Compound  Symmetry  Case  Functional  Remark  Mean electron effective mass [electron masses]
LaSiGeNbO8  I-4m2  -  PBE  doubtful  2.59
SnSiO4  C2  -  PBE+D3(BJ)  -  0.66
SnGe2SiO8  Pmmm  -2% axial strain in the [010] direction  PBE  -  0.23
PtCs2C2  P-3m1  -2.25% isotropic strain within the (10-10) plane  r2SCAN  -  0.28